Calculated properties

Sr2HfTiO6 (space group Pmm2), +1.2% biaxial strain in the (001) plane by PBEsol -> a-axis length 4.059 Å, b-axis length 8.028 Å, lattice parameter c 4.024 Å, density 6.301 g/cm3, average nearest-neighbor distance 2.099 Å, minimum distance from Ti to its nearest neighbors 1.844 Å
lonsdaleite (C) (space group P63/mmc) by LDA -> frequency of the lowest Γ-point optical mode (negative values denote imaginary frequencies) 525.5 1/cm
ZnTe (space group F-43m), -1.5% uniaxial strain along [110] by bond-order (force field) -> strain energy per atom 1.188 meV per atom, uniaxial stress σ (positive in tension) -0.936 GPa
HfTaO4 (space group P21/c) by r2SCAN (remark: doubtful) -> DOS within ~0.4 eV of EF 0.450 states/eV per atom